Formula; Space group; Theory; Colour CIELAB (L*); Colour CIELAB (a*); Colour CIELAB (b*); Colour CIELAB (C*)
tetragonal HfMgZr; P4/nmm, tetragonal; DFT-r2SCAN; 83; -1; 6; 6
orthorhombic Hf3Mo2Zn; Cmmm, orthorhombic; DFT-r2SCAN; 74; 6; 0.00; 6
orthorhombic Ir2Mg2Sc; Cmmm, orthorhombic; DFT-r2SCAN; 81; 1; 12; 12
orthorhombic IrMoNi2; Pnma, orthorhombic; DFT-r2SCAN; 85; 0.00; -2; 2